Computed values

Task: estimate the ωB97M-V//ωB97X-D3(BJ) result for the vapor-phase oxidative addition Rh(Me-amd)(CO)2 + Si2H6 ⟶ Rh(Me-amd)(SiH3)2(CO)2 (Me-amd: N,N'-dimethylacetamidinate) (remark: this method missed its lab check on transition metals' reaction enthalpies).
Answer: reaction enthalpy at 298 K -68.0 kJ/mol, Gibbs energy of reaction at 100 °C and 1 bar -6.9 kJ/mol, Gibbs energy of reaction at 200 °C and 1 bar 10.3 kJ/mol, Gibbs energy of reaction at 300 °C and 1 bar 27.3 kJ/mol and Gibbs energy of reaction at 400 °C and 1 bar 44.3 kJ/mol

Q: What does r²SCAN-D4//ωB97X-D3(BJ) give for Cu(iPr-amd) + O → Cu(CH3CH(CH3)NC(CH3)NC(CH3)CH3) + OH (gas-phase abstraction) (iPr-amd: N,N'-diisopropylacetamidinate) (remark: the same calculation in ωB97M-V missed its lab check on transition metals' reaction enthalpies)?
A: The reaction enthalpy at 298 K is -143.3 kJ/mol.

Q: What does PBE0-D3(BJ)//ωB97X-D3(BJ) give for the gas-phase reaction Ta(CH3)3Cl2 + CH3SH → Ta(CH3S)(CH3)2Cl2 + CH4 (remark: the same calculation in ωB97M-V missed its lab check on transition metals' reaction enthalpies)?
A: The reaction enthalpy at 298 K is -107.5 kJ/mol.

Q: What does PW6B95-D3(BJ)//ωB97X-D3(BJ) give for MoF5 + SiHCl3 → Mo(SiCl3)F4 + HF (silylation, gas phase) (remark: not checked against measurements)?
A: The reaction enthalpy at 298 K is 70.4 kJ/mol.

Task: estimate the r²SCAN-D4//ωB97X-D3(BJ) result for the gas-phase ligand exchange Rh(EtCp)(CO)2 + Al(CH3)3 → Rh(CH3)(CO)2 + Al(EtCp)(CH3)2 (remark: not checked against measurements).
Answer: reaction enthalpy at 298 K 153.3 kJ/mol

Task: estimate the PBE0-D3(BJ)//ωB97X-D3(BJ) result for the gas-phase abstraction Cu(P(CH3)3)(acac) + CH3 → Cu(P(CH2)(CH3)2)(acac) + CH4 (acac: acetylacetonate) (remark: the same calculation in ωB97M-V missed its lab check on transition metals' reaction enthalpies).
Answer: reaction enthalpy at 298 K -27.7 kJ/mol

Q: What does PW6B95-D3(BJ)//ωB97X-D3(BJ) give for the gas-phase protolysis SiBr3F + HF → SiBr2F2 + HBr?
A: The reaction enthalpy at 298 K is -57.6 kJ/mol.

Q: What does PW6B95-D3(BJ)//ωB97X-D3(BJ) give for the gas-phase reaction GeCl4 + H2O2 → GeCl3OOH + HCl?
A: The reaction enthalpy at 298 K is 32.7 kJ/mol.